Simulation summary

Compound & Space group & System & Functional & Result & experimental value \\
\hline
chalcopyrite cadmium silicon phosphide & - & - & HSE06 & computed direct gap Eg^dir 2.02 eV; density ρ 3.96 g/cc; energy relative to competing phases -102 meV/atom & smallest direct gap 2.71 eV (chalcopyrite, 90 K, thermoreflectance), density 4 g/cm³ (chalcopyrite) \\
F5K2LiPt & #123 & - & r²SCAN+rVV10 & computed direct gap Eg^dir 2.95 eV & - \\
beta-sulfur trioxide & - & - & HSE06 & computed direct gap Eg^dir 7.64 eV & - \\
Sr2NF (strontium nitride fluoride) & #166 & - & HSE06 & computed direct gap Eg^dir 2.70 eV; computed band gap including spin-orbit coupling 2.58 eV & - \\
trippkeite copper(II) metaarsenite & - & - & HSE06 & computed direct gap Eg^dir 3.83 eV & - \\
Ca3N2 (calcium nitride) & #206 & - & HSE06 & computed direct gap Eg^dir 2.09 eV & band gap 1.55 eV (α, anti-bixbyite) \\
LiZrPtIn & F-43m & - & HSE06 & computed direct gap Eg^dir 2.11 eV; computed band gap including spin-orbit coupling 1.46 eV & - \\
MgHfO3 & R-3 & - & HSE06 & computed direct gap Eg^dir 6.77 eV; computed band gap including spin-orbit coupling 6.72 eV & - \\
NaAlO2 (sodium aluminate) & #8 & - & HSE06 & computed direct gap Eg^dir 4.77 eV & - \\
Cs2SiTe3 & #12 & - & HSE06 & computed direct gap Eg^dir 1.95 eV; computed band gap including spin-orbit coupling 1.82 eV & - \\
KLaMgTeO6 & R3 & - & HSE06 & computed direct gap Eg^dir 4.65 eV; computed band gap including spin-orbit coupling 4.55 eV & - \\
AgBiF4 & Cm & no spin & r²SCAN0 & computed direct gap Eg^dir 5.37 eV; density ρ 7.13 g/cc & - \\
Ba2NiPtO6 & P21/m & no spin & r²SCAN+U & computed direct gap Eg^dir 1.51 eV & - \\
AlF7Sn & #74 & - & HSE06 & computed direct gap Eg^dir 7.41 eV & - \\
AgO3Te & #14 & - & HSE06 & computed direct gap Eg^dir 3.19 eV & - \\
alpha-lanthanum metaborate & - & - & HSE06 & computed direct gap Eg^dir 7.34 eV; density ρ 4.20 g/cc & density 4.219 g/cm³ (single crystal, calculated from X-ray cell) \\